FrCdCl3 [Pm-3m]
functional: r²SCAN
formation energy from the elements: -1.77 eV/atom